PtCa (P6_3/mmc) was studied in DFT-r2SCAN, where its Pt–Pt nearest-neighbor distance equals 2.69 Å and its nearest-neighbour Ca–Pt distance equals 2.95 Å.
SnLa4SbTe2 (P2/m) was studied in r²SCAN+rVV10, where its unscreened Drude ħω_p equals 3.03 eV, its lowest plasmon frequency equals 0.79 eV, its above-plasmon transparency window width equals 0.00 eV, its solar-weighted absorptance of an optically thick sample equals 65 %, its light transmittance τv of a 10 nm layer equals 41 % and its hyperbolic bandwidth equals 0.00 eV.